Computed values

With r2SCAN+rVV10, we obtain for a Si atom (in Cl5Si2; bonded to 3 Cl and Si) of the adsorbed product of the step O-H* + Si2Cl6 → O-Si(SiCl3)Cl2* + HCl (SiCl3 = trichlorosilyl) on hydroxylated wurtzite ZnO(101̄0) with 3.0 terminal OH, 3.0 bridging OH and 3.0 H₂O per nm² (at a coverage of 0.75/nm²) (remark: the product may have lower forms) a min. Si-Cl bond distance of 2.03 Å, a maximum Si–Cl bond length of 2.06 Å, an interatomic distance between bonded Si atoms of 2.33 Å and a height relative to the topmost heavy atom of the surface before adsorption of 2.6 Å. Calculations on a Si atom (in Cl4Si2; bonded to 2 Cl and Si, and to N of the surface; one of 2 alike) of reacted Si2Cl6 (split into Cl4Si2 (on Al and N) and 2 × Cl (on Al)) on bare AlN (101̄0) substrate (at a coverage of 1.08/nm²) with r2SCAN+rVV10 (remark: other products may be lower) yield a min. Si-Cl bond distance of 2.02 Å, a maximum Si–Cl bond length of 2.18 Å, an interatomic distance between bonded Si atoms of 2.36 Å, an interatomic distance of the Si-N bond (adsorbate to substrate) of 1.72 Å and a height relative to the topmost heavy atom of the surface before adsorption of 1.8 Å.